First-principles data

- aqueous Si(OH)2F-CH2SiH3 + H2O reaction (Si–C cleavage, cluster model of SiC or SiCO), in neat water with 3 additional explicit waters, associative route: DLPNO-CCSD(T)/CBS//B3LYP-D4 plus ωB97M-V/SMD solvation (remark: this method missed its lab check) Gibbs energy barrier at 25 °C (largest rise from the reactants or any minimum reached first) 184.9 kJ/mol, log10 of the Eyring rate per bond in s⁻¹ (25 °C, in pure water) -19.6
- the aqueous cleavage of the Si-O bond of SiF3-OSi(OSiH3)3 (a cluster model of SiO2) by HF with H3O⁺, 3 further explicit waters, etchant at 1 mol/L, its parts already together, associative path: r2SCAN-D4/SMD//B3LYP-D4 (remark: this method missed its lab check) Gibbs energy barrier at 25 °C (largest rise from the reactants or any minimum reached first) 49.9 kJ/mol, log10 of the Eyring rate per bond in s⁻¹ (25 °C, 1 mol/L of preassociated etchant) 4.1
- aqueous Si(OH)2F-H + OH⁻ reaction (Si-H bond broken), extra explicit waters: 3, etchant: 1 M, mechanism: associative: ωB97M-V/C-PCM//B3LYP-D4 (remark: this method missed its lab check) Gibbs energy barrier at 25 °C (largest rise from the reactants or any minimum reached first) 46.4 kJ/mol, log10 of the Eyring rate per bond in s⁻¹ (25 °C, 1 mol/L of etchant) 4.7
- HCl-mediated In–O bond scission in the In2O3 model cluster In(OH)F(H2O)-OIn(OH)2(H2O) in water, 3 additional H2O treated explicitly, pre-associated etchant at 1 mol dm⁻³, initial addition of the new group to the metal as an alternative to the lowest route found: PBE0-D3(BJ)/SMD//B3LYP-D4 (remark: this method missed its lab check; the metal has fewer neighbors than in many solids, so may react far more easily than its film; the metal may hold too few waters; ωB97M-V's barriers on metals are below measured ones; forms with a further bridge, which can be much lower, were left out) Gibbs energy barrier at 25 °C (largest rise from the reactants or any minimum reached first) 39.7 kJ/mol